DFT results

According to PBEsol, a (100)-oriented surface of ordered Sc0.8Al0.2N (C2/m) (t_film = 18.0 Å) has a surface formation energy of 3.60 J/m².